Computed values

Compound & Symmetry & Functional & Remark & Result \\
\hline
PtCrO4 & Cmmm & r2SCAN+U & - & site magnetic moment (max.) 2.12 μB; saturation magnetization 0.38 T; absolute DOS spin polarization at EF 93 %; energy gain of the FM state over the most stable alternative spin configuration 22 meV per magnetic atom \\
V₃CaO₆ & P4₂/nmc & r2SCAN+U & - & site magnetic moment (max.) 1.60 μB; saturation magnetization 0.56 T; absolute DOS spin polarization at EF 100 %; energy gain of the FM state over the most stable alternative spin configuration 11 meV per magnetic atom \\
V₃Y₂O₉ & P2₁ & r2SCAN+U & - & site magnetic moment (max.) 0.82 μB; saturation magnetization 0.22 T; energy gain of the FM state over the most stable alternative spin configuration 2 meV per magnetic atom \\
Mo₃CuY₄Ba₈O₂₄ & I4/mmm & r2SCAN+U+rVV10 & - & site magnetic moment (max.) 0.71 μB; saturation magnetization 0.00 T; energy gain of the FM state over the most stable alternative spin configuration -8 meV per magnetic atom \\
Mn₂Ti Laves phase & - & r2SCAN meta-GGA & - & site magnetic moment (max.) 2.85 μB; saturation magnetization 0.00 T; absolute DOS spin polarization at EF 0.00 % \\
La4IrO7 & C2/m & r2SCAN meta-GGA & the magnetic order is undecided & site magnetic moment (max.) 0.17 μB; saturation magnetization 0.02 T; absolute DOS spin polarization at EF 26 %; energy gain of the FM state over the most stable alternative spin configuration 0.0 meV per magnetic atom \\
LiPr2OsO6 & P21/c & r2SCAN meta-GGA & 4f moments left out & site magnetic moment (max.) 1.34 μB; saturation magnetization 0.00 T; energy gain of the FM state over the most stable alternative spin configuration -21 meV per magnetic atom \\
MoHf₂O₆ & P1̄ & HSE06 hybrid DFT & - & site magnetic moment (max.) 1.10 μB; saturation magnetization 0.00 T; energy gain of the FM state over the most stable alternative spin configuration 0.0 meV per magnetic atom \\
TiNiF₆ & R3̄ & r2SCAN+U+rVV10 & - & site magnetic moment (max.) 1.76 μB; saturation magnetization 0.00 T; energy gain of the FM state over the most stable alternative spin configuration -2 meV per magnetic atom \\
MnBe3 & P4/mmm & r2SCAN meta-GGA & - & site magnetic moment (max.) 1.70 μB; saturation magnetization 0.00 T; absolute DOS spin polarization at EF 0.00 %; energy gain of the FM state over the most stable alternative spin configuration -15 meV per magnetic atom \\
Fe₂Y₃Si₃ & Cmcm & r2SCAN meta-GGA & - & site magnetic moment (max.) 2.36 μB; saturation magnetization 0.00 T; absolute DOS spin polarization at EF 0.00 %; energy gain of the FM state over the most stable alternative spin configuration -53 meV per magnetic atom \\
V₄Zn₂O₉ & C2/c & r2SCAN+U & the magnetic order is undecided & site magnetic moment (max.) 1.47 μB; saturation magnetization 0.00 T; energy gain of the FM state over the most stable alternative spin configuration -4.7 meV per magnetic atom \\